Relaxed structures from a DFT study of interstitial H near the interface of SiO2 on GaN(1-100)

They can include metastable forms and reference structures, such as a clean host or a free molecule. Learned potentials proposed many of the starting structures, and made any amorphous part.

A periodic cell (Ga80H5N80O70Si35, charge +1), relaxed in r2SCAN:
270
Lattice="12.7344 0 0 0 10.3688 0 -0.7418 0.9081 25.2844" pbc="T T T"
N 10.887 4.718 0.397
Ga 10.896 2.746 0.571
N 4.57 4.844 0.627
Ga 10.906 7.951 0.594
Ga 1.387 8.057 0.574
N 10.847 9.904 0.629
N 1.46 10.041 0.587
Ga 1.406 2.805 0.665
N 7.706 4.622 0.689
N 1.397 4.759 0.651
Ga 7.728 8.029 0.688
Ga 4.595 2.887 0.796
Ga 4.545 8.069 0.81
N 4.615 10.019 0.831
Ga 7.729 2.711 0.933
N 7.694 9.996 0.9
Ga 12.473 5.426 1.436
Ga 12.514 0.266 1.454
Ga 9.332 5.375 1.526
N 12.533 7.383 1.53
N 12.509 2.207 1.552
Ga 6.169 5.432 1.645
Ga 2.968 5.481 1.577
N 9.34 7.325 1.614
Ga 9.345 0.225 1.711
Ga 2.977 0.288 1.679
N 2.978 2.235 1.676
N 9.405 2.169 1.716
N 2.889 7.426 1.698
N 6.15 7.377 1.69
Ga 6.146 0.277 1.834
N 6.111 2.215 1.831
N 12.506 4.789 3.324
Ga 12.446 8.081 3.291
Ga 12.502 2.822 3.393
N 2.995 4.805 3.417
N 9.351 4.791 3.406
N 12.524 10.007 3.352
Ga 2.98 2.843 3.493
Ga 9.37 2.836 3.509
N 6.157 4.813 3.491
Ga 6.159 8.01 3.523
Ga 9.339 7.983 3.453
Ga 2.981 8.06 3.488
N 9.352 9.939 3.517
N 2.952 9.985 3.508
Ga 6.155 2.862 3.603
N 6.145 9.956 3.61
Ga 1.377 5.315 4.305
Ga 10.946 5.426 4.33
Ga 10.952 0.247 4.378
Ga 1.343 0.271 4.37
N 1.356 2.223 4.374
N 7.779 2.199 4.444
N 10.962 2.198 4.404
Ga 4.559 5.444 4.404
Ga 7.774 5.431 4.389
N 1.251 7.334 4.445
N 4.515 7.396 4.438
N 7.761 7.378 4.42
N 10.976 7.389 4.371
Ga 7.772 0.24 4.452
Ga 4.547 0.26 4.467
N 4.541 2.209 4.459
H 0.408 7.145 5.005
Ga 1.371 2.841 6.226
Ga 10.947 2.849 6.234
N 1.378 4.802 6.182
N 4.571 4.81 6.237
N 7.775 4.799 6.228
N 10.953 4.809 6.187
Ga 10.959 8.039 6.233
N 1.384 10.019 6.222
N 10.962 9.984 6.217
Ga 7.777 2.845 6.271
Ga 4.567 2.857 6.278
Ga 4.575 8.037 6.285
Ga 7.773 8.025 6.262
N 4.555 9.982 6.279
N 7.77 9.975 6.273
Ga 1.449 8.12 6.413
Ga 2.966 5.435 7.145
Ga -0.211 0.266 7.172
Ga 2.977 0.28 7.185
N -0.21 2.213 7.156
N 2.962 2.221 7.15
N 6.173 2.209 7.164
N 9.368 2.209 7.179
Ga -0.204 5.433 7.152
Ga 6.181 5.438 7.158
Ga 9.369 5.434 7.154
N -0.171 7.401 7.189
N 2.997 7.393 7.233
N 6.167 7.389 7.17
N 9.385 7.388 7.152
Ga 6.167 10.623 7.171
Ga 9.37 10.623 7.163
Ga 9.353 2.846 9.026
Ga -0.217 2.85 8.992
Ga 2.97 2.853 8.983
Ga 6.177 2.852 9
N -0.209 4.809 8.986
N 2.964 4.809 8.972
N 6.181 4.805 8.991
N 9.365 4.797 8.992
Ga 6.159 8.028 9.019
Ga 9.382 8.029 8.993
N -0.195 9.976 8.991
N 2.966 9.983 8.998
N 6.155 9.977 8.987
N 9.365 9.984 8.988
Ga -0.174 8.03 9.08
Ga 2.982 8.041 9.105
N 1.377 2.189 9.861
N 4.575 2.196 9.867
N 10.943 2.211 9.942
Ga 4.572 5.449 9.886
Ga 7.781 5.416 9.942
Ga 1.38 5.467 9.918
N 7.78 7.369 9.862
Ga 4.565 10.607 9.923
Ga 7.75 10.635 9.884
Ga 10.953 10.621 9.921
N 7.752 2.221 9.952
Ga 10.938 5.422 9.957
N 4.572 7.399 9.995
N 10.963 7.376 9.952
Ga 1.387 10.594 9.951
N 1.411 7.412 10.085
Ga 1.383 2.878 11.646
Ga 4.561 2.854 11.673
N 1.368 4.84 11.72
N 4.569 4.81 11.682
Ga 7.785 8.042 11.655
N 4.54 9.967 11.736
N 7.732 9.987 11.678
N 10.957 9.961 11.73
Ga 7.721 2.842 11.822
Ga 10.949 2.857 11.788
N 7.795 4.784 11.795
N 10.916 4.804 11.802
Ga 10.967 8.012 11.785
N 1.393 9.941 11.766
Ga 4.587 8.033 11.868
Ga 1.422 8.023 12.041
N 2.957 2.233 12.522
N -0.156 2.154 12.614
N 9.345 2.156 12.648
N 6.263 7.34 12.618
Ga 9.334 10.591 12.605
N 6.098 2.147 12.721
Ga 2.991 5.421 12.662
Ga 6.157 5.385 12.661
N 9.331 7.427 12.655
Ga -0.195 10.555 12.706
Ga 2.969 10.624 12.732
Ga 6.145 10.554 12.678
Ga -0.207 5.376 12.76
Ga 9.35 5.446 12.816
N -0.235 7.328 12.914
N 3.107 7.375 13.116
H 9.373 2.433 13.632
Si 2.899 2.869 14.169
O 5.998 4.414 14.186
O 2.885 4.457 14.16
O 6.103 9.542 14.196
O 9.172 9.78 14.198
H 2.891 10.284 14.206
Si 0.039 2.764 14.252
Si 5.764 2.842 14.332
O -0.187 4.346 14.259
Si 6.383 7.97 14.269
Si 9.228 8.184 14.268
O -0.215 9.618 14.277
Si 12.161 8.079 14.527
O 9.466 5.024 14.584
O 1.512 2.301 14.784
O 4.279 2.359 14.821
Si 3.64 7.482 14.906
O 7.84 7.601 14.9
O 10.615 7.753 14.949
O 11.648 1.924 15.048
O 5.218 7.079 14.952
O 6.681 2.142 15.423
O 3.692 8.922 15.69
O 0.178 7.379 15.763
O 2.86 6.447 15.864
Si 9.359 4.707 16.16
O 7.9 4.128 16.511
Si 11.369 2.292 16.596
O 10.385 3.539 16.602
Si 7.277 2.689 16.82
O 8.256 1.463 17.125
O 9.612 5.885 17.234
O 0.041 2.72 17.252
Si 3.899 9.179 17.297
O 10.786 1.03 17.414
Si 0.102 7.594 17.384
Si 2.791 6.425 17.499
O 0.398 9.176 17.567
O 2.796 10.309 17.661
O 1.249 6.599 17.952
O 3.634 7.725 17.98
O 5.293 9.647 18.003
O 6.301 2.932 18.066
Si 9.363 1.069 18.19
O 3.428 5.108 18.181
O 11.48 7.298 18.19
Si 1.431 10.003 18.481
Si 10.117 6.541 18.615
Si 0.427 2.517 18.807
O 9.036 10.017 18.803
O 0.807 0.978 19.075
O 1.633 3.484 19.126
O 8.935 7.505 19.143
O 9.396 2.234 19.318
Si 3.105 4.017 19.345
O 4.14 2.788 19.36
Si 5.727 2.553 19.517
Si 5.631 9.848 19.605
O 11.931 2.948 19.741
O 1.815 9.014 19.676
Si 8.551 8.896 19.841
O 6.041 1.019 19.868
O 10.43 5.59 19.917
O 6.938 8.978 20.05
Si 10.583 2.393 20.411
O 4.309 9.542 20.516
O 6.358 3.438 20.73
O 3.156 4.641 20.829
Si 2.906 8.765 20.817
O 10.892 0.91 20.945
O 3.27 7.211 20.881
O 8.154 5.334 21.153
O 5.475 5.86 21.224
O 9.417 9.093 21.218
Si 9.754 5.072 21.303
O 10.074 3.49 21.477
Si 6.674 4.804 21.527
Si 3.873 5.889 21.515
O 12.056 8.983 21.766
Si 10.711 9.909 21.779
O 2.071 9.14 22.144
O 10.34 5.76 22.69
Si 0.585 9.285 22.769
O 3.473 5.814 23.101
O 0.316 10.873 23.102
O 6.673 4.691 23.158
O 10.531 10.43 23.299
O 2.632 0.89 23.84
O 8.209 11.052 23.817
O 8.257 6.617 23.936
O 5.426 11.075 23.89
Si 9.864 6.471 24.069
O 5.618 6.846 24.14
O 0.546 8.423 24.139
Si 1.098 1.295 24.238
Si 6.883 5.867 24.236
Si 9.744 1.05 24.261
O 10.093 2.614 24.349
O 10.43 7.933 24.331
O 0.791 2.858 24.353
Si 4.026 6.635 24.36
Si 6.86 1.181 24.536
Si 4.03 1.308 24.495
O 4.074 2.903 24.542
O 3.44 8.105 24.546
H 7.039 8.739 24.466
O 6.954 2.754 24.656
H 0.694 6.006 24.969

A periodic cell (Ga80H5N80O70Si35, charge +1), relaxed in r2SCAN:
270
Lattice="12.7344 0 0 0 10.3688 0 -0.7418 0.9081 25.2844" pbc="T T T"
N 10.891 4.713 0.407
Ga 10.902 2.743 0.577
N 4.569 4.85 0.625
Ga 10.929 7.948 0.631
Ga 1.392 8.052 0.597
N 10.848 9.901 0.633
N 1.462 10.042 0.594
Ga 1.404 2.808 0.67
N 7.708 4.621 0.689
N 1.394 4.76 0.66
Ga 7.73 8.024 0.675
Ga 4.588 2.895 0.792
Ga 4.545 8.07 0.797
N 4.615 10.024 0.822
Ga 7.724 2.712 0.928
N 7.684 9.993 0.885
Ga 12.477 5.438 1.45
Ga 12.521 0.25 1.465
Ga 9.332 5.376 1.521
N 12.509 2.199 1.565
Ga 6.166 5.436 1.641
Ga 2.966 5.492 1.586
N 9.338 7.324 1.614
N 12.542 7.389 1.583
Ga 9.329 0.222 1.681
Ga 2.981 0.294 1.683
N 2.977 2.244 1.68
N 9.401 2.165 1.714
N 2.914 7.433 1.675
N 6.157 7.38 1.679
Ga 6.141 0.277 1.825
N 6.109 2.215 1.827
N 12.507 4.803 3.34
Ga 12.521 2.847 3.393
N 2.967 4.824 3.433
N 9.341 4.792 3.406
Ga 9.341 7.972 3.447
Ga 12.526 8.013 3.41
N 12.516 9.989 3.371
Ga 9.354 2.85 3.497
Ga 2.968 2.869 3.494
N 6.149 4.812 3.489
Ga 2.937 8.037 3.498
Ga 6.151 8.007 3.513
N 9.326 9.936 3.495
N 2.957 9.995 3.501
Ga 6.142 2.864 3.597
N 6.142 9.957 3.605
Ga 10.915 0.302 4.243
Ga 1.351 5.446 4.334
Ga 10.943 5.416 4.326
Ga 7.758 0.241 4.433
Ga 1.353 0.275 4.364
N 1.352 2.224 4.379
N 7.774 2.196 4.44
N 10.955 2.217 4.396
Ga 7.763 5.431 4.382
Ga 4.545 5.452 4.396
N 1.345 7.4 4.417
N 4.535 7.398 4.423
N 7.759 7.376 4.417
N 10.946 7.37 4.383
Ga 4.536 0.26 4.451
N 4.534 2.212 4.456
H 11.96 9.632 5.713
N 11.069 9.918 6.146
Ga 10.953 2.847 6.227
Ga 1.381 2.86 6.213
N 1.368 4.808 6.19
N 4.561 4.803 6.238
N 7.762 4.785 6.227
N 10.939 4.799 6.197
Ga 10.918 7.876 6.248
N 1.353 9.991 6.224
Ga 7.766 2.836 6.259
Ga 4.558 2.85 6.271
Ga 1.374 8.019 6.258
Ga 4.545 8.021 6.264
Ga 7.747 8.003 6.252
N 4.555 9.974 6.27
N 7.79 9.962 6.263
N 2.954 2.201 7.147
Ga 2.957 5.442 7.143
Ga 9.312 0.265 7.2
N -0.206 2.234 7.171
N 6.173 2.196 7.162
N 9.379 2.185 7.173
Ga -0.206 5.421 7.158
Ga 6.164 5.43 7.154
Ga 9.347 5.401 7.162
N -0.205 7.381 7.211
N 2.951 7.396 7.205
N 6.147 7.383 7.168
N 9.339 7.36 7.174
Ga 2.966 10.617 7.168
Ga 6.154 10.611 7.163
Ga -0.111 0.329 7.285
Ga 2.967 2.843 8.975
Ga 6.173 2.843 8.996
Ga 9.355 2.836 9.037
Ga -0.216 2.864 9.015
N -0.215 4.808 9.001
N 2.957 4.8 8.973
N 6.176 4.795 8.991
N 9.359 4.78 9
Ga 6.146 8.015 9.013
Ga 9.374 8.006 9.008
N -0.192 9.968 9.034
N 2.962 9.976 8.995
N 6.159 9.966 8.98
N 9.383 9.967 8.982
Ga -0.174 8.012 9.075
Ga 2.961 8.029 9.068
N 1.377 2.18 9.869
N 4.573 2.186 9.864
N 7.752 2.208 9.949
Ga 4.563 5.442 9.883
Ga 7.77 5.404 9.945
Ga 1.381 5.463 9.924
N 7.768 7.359 9.866
Ga 4.562 10.596 9.916
Ga 7.742 10.624 9.887
Ga 10.957 10.617 9.946
N 10.941 2.203 9.952
Ga 10.933 5.416 9.968
N 4.555 7.393 9.983
N 10.956 7.371 9.961
Ga 1.406 10.586 9.979
N 1.406 7.407 10.088
Ga 4.558 2.846 11.67
Ga 1.385 2.873 11.654
N 1.366 4.834 11.726
N 4.566 4.803 11.681
Ga 7.779 8.03 11.659
N 4.54 9.958 11.73
N 7.736 9.977 11.675
N 10.954 9.952 11.744
Ga 7.719 2.833 11.823
Ga 10.947 2.852 11.802
N 7.792 4.774 11.797
N 10.912 4.797 11.811
Ga 10.964 8.002 11.795
N 1.396 9.932 11.786
Ga 4.578 8.023 11.858
Ga 1.421 8.012 12.043
N 2.959 2.225 12.526
N -0.156 2.146 12.621
N 6.255 7.331 12.615
Ga 9.33 10.584 12.617
N 6.096 2.137 12.719
N 9.341 2.147 12.654
Ga 2.991 5.414 12.667
Ga 6.151 5.377 12.66
N 9.325 7.418 12.659
Ga -0.195 10.548 12.72
Ga 6.142 10.545 12.674
Ga 2.977 10.616 12.742
Ga -0.208 5.369 12.768
Ga 9.344 5.437 12.824
N -0.238 7.321 12.919
N 3.104 7.368 13.116
H 9.364 2.426 13.639
Si 2.902 2.861 14.174
O 2.889 4.448 14.164
O 5.998 4.405 14.184
O 6.101 9.533 14.192
O 9.161 9.77 14.206
H 2.915 10.279 14.216
Si 0.041 2.757 14.26
Si 5.767 2.833 14.332
O -0.186 4.338 14.265
Si 6.375 7.96 14.268
Si 9.22 8.174 14.273
O -0.22 9.61 14.287
Si 12.156 8.07 14.535
O 9.463 5.018 14.589
O 1.515 2.292 14.787
O 4.283 2.349 14.824
O 5.213 7.068 14.95
Si 3.635 7.476 14.91
O 7.832 7.589 14.9
O 10.609 7.745 14.952
O 11.65 1.913 15.054
O 6.692 2.137 15.419
O 3.695 8.915 15.694
O 0.173 7.369 15.769
O 2.853 6.443 15.865
Si 9.358 4.701 16.167
O 7.898 4.125 16.518
Si 11.369 2.283 16.603
O 10.382 3.529 16.6
Si 7.278 2.682 16.821
O 8.26 1.46 17.128
O 9.618 5.877 17.241
O 0.041 2.716 17.256
Si 3.9 9.172 17.303
O 10.786 1.022 17.421
Si 0.102 7.589 17.391
Si 2.789 6.418 17.502
O 0.403 9.17 17.568
O 2.797 10.304 17.663
O 1.247 6.591 17.957
O 3.633 7.716 17.982
O 5.293 9.639 18.01
O 6.294 2.919 18.061
Si 9.363 1.065 18.198
O 3.428 5.099 18.178
O 11.479 7.3 18.195
Si 1.434 9.997 18.486
Si 10.118 6.538 18.623
Si 0.428 2.512 18.811
O 9.031 10.013 18.808
O 0.807 0.973 19.075
O 1.635 3.479 19.127
O 8.933 7.501 19.143
O 9.396 2.232 19.323
Si 3.107 4.012 19.348
O 4.142 2.784 19.365
Si 5.729 2.548 19.518
Si 5.63 9.844 19.613
O 11.932 2.943 19.744
O 1.818 9.009 19.68
Si 8.55 8.891 19.847
O 6.043 1.014 19.871
O 10.437 5.592 19.925
O 6.937 8.973 20.057
Si 10.584 2.39 20.418
O 4.307 9.542 20.523
O 6.367 3.438 20.724
O 3.157 4.641 20.827
Si 2.905 8.763 20.828
O 10.891 0.905 20.948
O 3.274 7.21 20.884
O 8.161 5.335 21.151
O 5.479 5.854 21.221
O 9.42 9.086 21.22
Si 9.761 5.074 21.312
O 10.079 3.491 21.483
Si 6.681 4.803 21.525
Si 3.877 5.886 21.517
O 12.057 8.978 21.773
Si 10.712 9.904 21.783
O 2.065 9.136 22.15
O 10.346 5.763 22.699
Si 0.582 9.283 22.783
O 3.479 5.807 23.101
O 0.312 10.872 23.108
O 6.687 4.689 23.155
O 10.53 10.423 23.302
O 2.627 0.9 23.837
O 8.21 11.055 23.812
O 8.266 6.617 23.942
O 5.422 11.084 23.874
Si 9.874 6.473 24.082
O 5.626 6.839 24.134
Si 1.092 1.296 24.245
Si 6.892 5.865 24.235
O 0.543 8.427 24.155
Si 9.746 1.045 24.264
O 10.095 2.609 24.354
O 0.781 2.859 24.358
Si 4.032 6.638 24.356
O 10.443 7.931 24.36
Si 6.855 1.183 24.523
Si 4.027 1.315 24.489
O 4.075 2.91 24.539
O 3.465 8.117 24.518
H 7.048 8.738 24.454
O 6.955 2.755 24.652
H 0.687 6.009 24.978

A periodic cell (Ga80H5N80O70Si35, charge -1), relaxed in r2SCAN:
270
Lattice="12.7344 0 0 0 10.3688 0 -0.7418 0.9081 25.2844" pbc="T T T"
N 10.898 4.708 0.41
Ga 10.909 2.735 0.59
N 4.581 4.838 0.617
Ga 1.381 8.041 0.628
N 10.852 9.888 0.634
N 1.471 10.033 0.587
Ga 1.408 2.8 0.68
N 7.715 4.604 0.686
N 1.399 4.753 0.668
Ga 10.947 7.933 0.674
Ga 7.736 8.013 0.673
Ga 4.597 2.88 0.802
Ga 4.557 8.059 0.789
N 4.627 10.014 0.818
Ga 7.738 2.693 0.946
N 7.702 9.983 0.895
Ga 12.524 0.244 1.482
Ga 9.339 5.359 1.543
Ga 12.49 5.438 1.492
N 12.515 2.195 1.554
Ga 2.975 5.477 1.593
N 9.327 7.306 1.598
N 2.937 7.419 1.65
N 12.551 7.387 1.623
Ga 9.355 0.201 1.726
Ga 2.986 0.273 1.693
N 9.41 2.145 1.717
N 2.986 2.224 1.673
Ga 6.175 5.423 1.651
N 6.163 7.367 1.673
Ga 6.153 0.262 1.835
N 6.116 2.202 1.83
N 12.509 4.76 3.346
N 12.53 10.006 3.331
Ga 12.514 2.806 3.408
N 9.332 4.745 3.401
N 2.994 4.783 3.418
Ga 9.334 7.95 3.447
Ga 2.975 2.838 3.498
Ga 9.371 2.805 3.517
N 6.156 4.794 3.487
Ga 2.962 8.006 3.487
Ga 6.161 7.997 3.518
Ga 12.531 8.024 3.538
N 9.355 9.916 3.524
N 2.968 9.971 3.497
Ga 6.153 2.846 3.607
N 6.152 9.946 3.606
Ga 1.369 5.392 4.33
Ga 10.935 5.382 4.334
N 10.883 7.289 4.335
Ga 1.346 0.24 4.378
Ga 10.975 0.213 4.391
N 1.364 2.2 4.374
N 7.776 2.179 4.45
N 10.962 2.176 4.407
Ga 4.551 5.441 4.395
Ga 7.772 5.421 4.384
N 1.432 7.303 4.369
N 4.557 7.384 4.418
N 7.751 7.362 4.415
Ga 4.54 0.24 4.459
Ga 7.777 0.219 4.456
N 4.543 2.195 4.459
H 12.512 8.682 5.301
Ga 1.369 2.822 6.218
Ga 10.94 2.816 6.238
N 1.367 4.771 6.191
N 4.56 4.805 6.237
N 7.767 4.796 6.229
N 10.942 4.766 6.198
Ga 1.27 8.049 6.184
Ga 11.071 8.048 6.16
N 1.414 10.026 6.241
Ga 7.768 2.844 6.269
Ga 4.556 2.853 6.272
Ga 4.532 8.017 6.264
Ga 7.783 8.009 6.255
N 4.555 9.969 6.276
N 7.752 9.962 6.279
N 10.901 10.024 6.257
Ga 6.168 5.439 7.143
Ga 9.377 5.446 7.137
Ga 2.938 5.456 7.125
N 9.406 7.393 7.131
Ga -0.207 10.602 7.147
N 2.966 2.21 7.154
N 6.165 2.202 7.164
N 9.344 2.21 7.193
N 12.522 2.191 7.162
Ga 12.522 5.402 7.157
N 2.926 7.403 7.181
N 6.153 7.386 7.162
Ga 2.969 10.624 7.174
Ga 6.152 10.61 7.158
Ga 9.341 10.624 7.173
N -0.187 7.316 7.286
Ga -0.223 2.825 8.984
Ga 2.962 2.849 8.965
Ga 6.168 2.847 8.988
Ga 9.344 2.848 9.02
N -0.219 4.771 9.012
N 2.954 4.806 8.969
N 6.172 4.8 8.989
N 9.358 4.796 8.993
Ga 2.949 8.025 9.033
Ga 6.147 8.023 8.996
Ga 9.386 8.018 8.959
N -0.203 9.959 8.995
N 2.965 9.972 9.003
N 6.147 9.974 8.989
N 9.347 9.975 9.004
Ga -0.176 8.003 9.072
N 1.376 2.174 9.864
N 4.568 2.192 9.866
N 10.93 2.196 9.946
Ga 7.773 5.417 9.924
Ga 10.933 5.416 9.948
Ga 1.369 5.457 9.907
Ga 4.558 5.45 9.865
N 7.772 7.368 9.854
Ga 1.381 10.577 9.931
Ga 4.553 10.598 9.91
Ga 7.739 10.629 9.879
Ga 10.947 10.605 9.905
N 7.742 2.218 9.955
N 4.551 7.398 9.975
N 10.948 7.368 9.968
N 1.413 7.399 10.101
Ga 1.379 2.871 11.633
Ga 7.778 8.04 11.636
Ga 4.553 2.853 11.657
N 1.362 4.833 11.724
N 4.563 4.811 11.676
N 4.534 9.965 11.735
N 7.721 9.985 11.682
N 10.949 9.957 11.732
Ga 7.716 2.841 11.808
Ga 10.941 2.85 11.774
N 7.788 4.784 11.794
N 10.906 4.797 11.809
Ga 4.576 8.03 11.835
Ga 10.954 8.009 11.774
N 1.387 9.936 11.766
Ga 1.415 8.015 12.012
N 2.954 2.233 12.523
N -0.161 2.149 12.615
N 9.337 2.154 12.648
Ga 6.149 5.386 12.644
N 6.253 7.342 12.611
Ga 9.326 10.589 12.595
N 6.09 2.148 12.72
Ga 2.985 5.418 12.65
N 9.319 7.426 12.658
Ga -0.201 10.547 12.694
Ga 2.961 10.619 12.72
Ga 6.135 10.551 12.668
Ga -0.214 5.37 12.75
Ga 9.343 5.444 12.806
N -0.242 7.324 12.914
N 3.106 7.373 13.115
H 9.364 2.431 13.631
Si 0.039 2.764 14.242
Si 2.899 2.87 14.162
O 5.996 4.42 14.183
O 2.892 4.457 14.159
O 6.097 9.546 14.199
O 9.168 9.782 14.198
H 2.887 10.295 14.199
Si 5.76 2.847 14.319
O -0.192 4.345 14.261
Si 6.376 7.972 14.256
Si 9.22 8.186 14.26
O -0.226 9.619 14.278
Si 12.151 8.077 14.514
O 9.462 5.036 14.589
O 1.512 2.309 14.787
O 4.279 2.365 14.827
Si 3.637 7.482 14.884
O 7.831 7.607 14.9
O 5.217 7.085 14.956
O 10.606 7.757 14.951
O 11.653 1.923 15.053
O 6.687 2.159 15.418
O 3.684 8.919 15.687
O 0.169 7.382 15.759
O 2.856 6.452 15.853
Si 9.364 4.717 16.16
O 7.904 4.146 16.525
Si 11.371 2.297 16.595
O 10.384 3.542 16.603
Si 7.275 2.706 16.813
O 8.255 1.485 17.136
O 9.629 5.884 17.247
O 0.041 2.723 17.259
Si 3.905 9.17 17.288
O 10.784 1.039 17.42
Si 0.106 7.598 17.375
Si 2.793 6.423 17.482
O 0.415 9.177 17.564
O 2.811 10.307 17.666
O 1.251 6.597 17.943
O 3.638 7.717 17.974
O 5.3 9.633 17.999
O 6.287 2.945 18.051
Si 9.363 1.087 18.198
O 3.427 5.101 18.16
O 11.489 7.313 18.194
Si 1.447 9.997 18.485
Si 10.129 6.551 18.625
Si 0.434 2.512 18.81
O 9.027 10.034 18.805
O 0.818 0.974 19.072
O 1.644 3.477 19.12
O 8.944 7.519 19.136
O 9.405 2.249 19.327
Si 3.111 4.025 19.34
O 4.15 2.799 19.372
Si 5.738 2.56 19.511
Si 5.634 9.851 19.6
O 11.945 2.947 19.749
O 1.831 9.006 19.676
O 6.052 1.022 19.842
Si 8.558 8.906 19.845
O 10.45 5.613 19.932
O 6.942 8.982 20.05
Si 10.594 2.398 20.424
O 4.31 9.564 20.512
O 6.39 3.434 20.715
O 3.15 4.668 20.811
Si 2.915 8.771 20.832
O 10.897 0.909 20.938
O 3.314 7.226 20.884
O 8.175 5.338 21.137
O 5.49 5.837 21.212
O 9.429 9.099 21.213
Si 9.775 5.091 21.324
O 10.096 3.506 21.482
Si 6.7 4.797 21.529
Si 3.891 5.891 21.522
O 12.065 8.986 21.774
Si 10.722 9.913 21.792
O 2.067 9.136 22.145
O 10.358 5.777 22.703
Si 0.587 9.288 22.798
O 6.714 4.668 23.147
O 3.482 5.802 23.094
O 0.328 10.879 23.102
O 10.537 10.439 23.298
O 2.641 0.897 23.83
O 8.214 11.048 23.81
O 8.275 6.599 23.927
O 5.434 11.082 23.876
Si 9.883 6.474 24.107
O 5.638 6.803 24.103
Si 6.908 5.841 24.243
O 0.552 8.433 24.162
Si 9.746 1.038 24.285
Si 1.106 1.29 24.258
O 10.09 2.604 24.355
O 0.798 2.856 24.356
Si 4.048 6.624 24.359
O 10.437 7.939 24.368
H 7.012 8.739 24.445
Si 6.867 1.173 24.542
Si 4.037 1.308 24.498
O 4.083 2.905 24.536
O 3.502 8.111 24.493
O 6.957 2.747 24.659
H 0.685 6.009 24.989
